crystal  system  functional  remark  N$_{s}$↑ − N$_{s}$↓ in the atom's PAW sphere [electrons]  on-site p spin magnetisation within the PAW radius [electrons]  on-site d spin population (PAW sphere) [electrons]
amorphous InGaZnO4  Ga atom (neighbours O at 1.81, 1.84, 1.86 and 1.91 Å; nearest metal Zn at 3.10 Å; 2.97 Å from the defect) at interstitial H (charge 0; as H on metal; nearest metals Zn at 1.6 Å, In at 2.0 Å, Zn at 2.5 Å, Zn at 2.7 Å and Ga at 3.0 Å)  LAK on r2SCAN geometries  a learned potential made the glass; the structure isn't a minimum in HSE06; this form is never the stable one in HSE06  -0.002  -0.002  0.000